Computed values

- trigonal Rb2Mg7Mo12O32 (No. 156): r²SCAN shear modulus 62 GPa, Young's modulus 161 GPa
- Mg8AlV15O32 (R-3m): r2SCAN+U shear modulus 72 GPa, Young's modulus 191 GPa
- triclinic Li4Cu(C6H4O3N)4(OH)·3H2O (No. 1): r2SCAN+D4 shear modulus 8 GPa, Young's modulus 22 GPa
- monoclinic Sr4CuO2(O2)3 (No. 9): r2SCAN+U+rVV10 shear modulus 27 GPa, Young's modulus 71 GPa